Computed values

monoclinic HfO2 (#14), (N_O + N_O) complex
functional: DFT-HSE06
remark: N_O–N_O(+6) may not be converged
net spin moment (charge +6): 0 μB